When the recoil ejection of SiCl from the surface of Si0.5Ge0.5(100)-(2×1) with one H on each dimer atom, then H replaced by Cl at 6.5 per nm² (7.543 eV of recoil energy imparted along the outward normal to the entire SiCl moiety, attached via 3 Si–Ge bonds with its Si lying 2.03 Å beneath the topmost atom, 1.22 nm² simulation cell, 0 K, single run) is calculated with r2SCAN molecular dynamics, the displacement of the most displaced slab atom as the departing SiCl clears the surface is 0.95 angstrom. We ran r2SCAN molecular dynamics on the recoil ejection of TiO from the surface of initially clean TiN(100) in which N is replaced by 2 O, 8.4 per square nanometre (TiO incl. shared ligands, outward surface-normal recoil of 13.89 eV (one trajectory), 3 Ti-O, 1 O-Ti surface bonds, Ti 0.61 Å below the top atom, 0.71 nm² cell, 0 K) and found that its displacement of the most displaced slab atom as the departing TiO clears the surface is 1.59 angstrom. We ran r2SCAN molecular dynamics on the recoil ejection of SiF from the surface of Si(110) with one Si-H bond per outermost atom, of which 4.8 per nm² are converted to Si-F (single 9.502 eV recoil event, entire SiF fragment knocked perpendicularly away from the surface, initially held by 3 Si–Si bonds with its Si atom 1.29 Å lower than the highest atom, lateral cell area 1.25 nm², 0 K) and found that its displacement of the most displaced slab atom as the departing SiF clears the surface is 0.49 angstrom. When the recoil ejection of AlF from the surface of initially clean Al(110) surface with F at a coverage of 8.9 × 10¹⁴ cm⁻² (kick along the outward normal to the group AlF as a whole, which has 4 Al-F and 1 Al-Al bonds to the surface and whose Al lies 1.43 Å below the highest atom, 0.90 nm² cell at 0 K, one trajectory after a recoil of 11.63 eV) is calculated with r2SCAN molecular dynamics, the displacement of the most displaced slab atom as the departing AlF clears the surface is 5.55 angstrom.